Calculations on Cu_Si in alpha-quartz silica [P3₂21] (net spin 2 μB at charge -1 and 1 μB at charge -2) with HISS (remark: such values missed their lab check) yield an E_rel (q = -1, from the q = -2 geometry) of 1.12 eV, a Huang–Rhys factor S for relaxation in charge state -1 from the geometry of charge state -2 of 26, an effective phonon frequency ħΩ for charge state -1 in the -1/-2 configuration coordinate diagram of 34 meV, an E_rel (q = -2, from the q = -1 geometry) of 1.15 eV, a Huang–Rhys factor S for relaxation in charge state -2 from the geometry of charge state -1 of 28 and an effective phonon frequency ħΩ for charge state -2 in the -1/-2 configuration coordinate diagram of 33 meV. With r²SCAN, we obtain for an O atom (bonded to 1 In and 2 Ga; 3.37 Å from the defect) at an O vacancy (charge 0; the missing O was bonded to 3 In and 1 Ga; nearest metals In at 1.6 Å, In at 2.2 Å, In at 2.5 Å, Ga at 2.6 Å and Zn at 3.4 Å) in a-InGaZnO₄ at a low density of 4.75 g/cm³ (remark: not checked against measurements; a learned potential made the glass; with the core hole its sign may differ) an initial-state O 1s binding energy relative to the average for oxygen in the defect-free film of -0.23 eV and an initial-state contribution to the O 1s binding energy shift, referenced to the same atom with no defect present of -0.06 eV. Calculations on bis(ethylcyclopentadienyl)ruthenium adsorbed on a full inhibitor layer of trimethoxy(propyl)silane (bound by Si(nPr)(OMe)3 + H* → SiC5H13O2* + CH4O; 2.5 per nm²) on amorphous HfO2 with 6.7 OH per nm² (1.19 nm² cell) with ωB97M-V//r²SCAN+rVV10 (remark: not checked against measurements; one patch of a glass that a learned potential made) yield a molecular E_ads, negative for exothermic adsorption of -0.89 eV. Calculations on cyclo[CH2CH2CH2CH2CH2CH] adsorbed on Ru(0001) with RPBE//rev-vdW-DF2 (remark: the same calculation in rev-vdW-DF2 missed its lab check) yield an E_form using CH₄ gas and H₂ gas as references of 5.89 eV.